gaseous CH2FCH=CH2, name: 3-fluoropropene by binary-encounter-Bethe (BEB) theory on Hartree-Fock orbitals with an ωB97M-V threshold (remark: not checked against measurements) → σ_ion (total, electron impact, 12 eV) 0.264 Å², σ_ion (total, electron impact, 15 eV) 0.743 Å², σ_ion (total, electron impact, 20 eV) 2.06 Å², σ_ion (total, electron impact, 30 eV) 4.55 Å², σ_ion (total, electron impact, 50 eV) 6.95 Å², σ_ion (total, electron impact, 70 eV) 7.68 Å²
an isolated pair of neutral He and Cs atoms, lowest electronic state found, relative to the separate atoms by scalar-relativistic LDA (remark: not checked against measurements) → E_int at R = 0.35 Å 665.4 eV, E_int at R = 0.4 Å 483.7 eV, E_int at R = 0.45 Å 363.5 eV, E_int at R = 0.5 Å 279.5 eV, E_int at R = 0.6 Å 171.2 eV, E_int at R = 0.7 Å 107.7 eV
Ca and Ta co-doped wurtzite GaN (8.33% and 4.17% of cation sites, respectively), unstressed, disorder represented by a single Ga42Ca4Ta2N48 quasirandom cell by r2SCAN (remark: the same calculation in HSE06 missed its lab check) → calculated band gap (counting any defect levels) 1.91 eV
N2H4* → 2 NH2* on NH-precovered Ir(111) (7.8 NH/nm²), surface cell area 1.03 nm² by rev-vdW-DF2 (remark: this method missed its lab check on clean surfaces' barriers; the layer rearranges into a higher form than its reference, and a lower one may exist; the barrier may be too high, as the path starts above the reactants' lowest state) → activation energy (E_a) relative to the adsorbed reactant state 0.55 eV